DFT results

monoclinic Li4Sr3Ge2N6 in C2/m; DFT-PBE; mass density 4.36 g/cm3; E_coh 3.93 eV atom⁻¹
LaHf4Zn8 in P6/mmm, element: La; a learned potential, harmonic, on a structure that the potential relaxed and DFT didn't; minimum optical mode frequency at Γ from a machine-learning force field (MLFF, imaginary modes negative) 36 1/cm; highest Γ-point phonon frequency without LO-TO splitting (machine-learning potential) 232 1/cm; lowest vibrational wavenumber among modes that double the unit cell (machine-learned force field, negative when imaginary) 19 1/cm; largest imaginary phonon frequency from a machine-learning potential (given as negative, 0 if none) 0 1/cm; MLIP maximum phonon frequency 232 1/cm; ⟨ωph⟩ (ML potential) 123 1/cm